DFT results

At the rev-vdW-DF2 level, an atomically thin sheet of TaO2I (Cmcm, #63) (1 layer) shows a VBM depth below vacuum of 5.7 eV.